DFT results

We ran DFT (r2SCAN) on W on Hf's site next to interstitial O in monoclinic HfO2 (space group P21/c) (charge 0) (remark: such values missed their lab check) and found that its initial-state shift in O 1s core-electron binding energy (ΔCEBE) from its perfect-crystal value, for a single atom 3.0 Å from the defect center is 0.25 eV, its initial-state shift in O 1s core-electron binding energy (ΔCEBE) from its perfect-crystal value, for a single atom 3.1 Å from the defect center is 0.07 eV, its oxygen 1s initial-state core-level shift (CLS) in binding energy with respect to the pristine crystal, for the one atom with the lower value among 2 inequivalent types 3.2 Å from the center of the defect is -0.15 eV, its initial-state ΔE_B(O 1s) w.r.t. perfect crystal (one atom at r = 3.2 Å from defect center, higher-valued of 2 site types at this r) is -0.02 eV, its initial-state shift in O 1s core-electron binding energy (ΔCEBE) from its perfect-crystal value, for a single atom 3.3 Å from the defect center is -0.08 eV and its initial-state shift in O 1s core-electron binding energy (ΔCEBE) from its perfect-crystal value, for a single atom 3.4 Å from the defect center is -0.15 eV.